Calculated properties

TiHf₂N₃ [P2₁/m], Zr_{Hf} (site 1 of 2), 12.5% Zr doping / DFT (r2SCAN) / unit cell dimension a: 5.449 angstrom / cell length b: 3.152 angstrom / lattice parameter c: 7.694 angstrom / doped-site bond distance d_avg, averaged over the 6 nearest neighbours: 2.271 angstrom / ΔV/V (per-atom volumes): 0.312 %
Mg3Zn4S7 [Cm] / DFT (r2SCAN) / unit cell dimension a: 12.91 angstrom / cell length b: 3.886 angstrom / lattice parameter c: 11.70 angstrom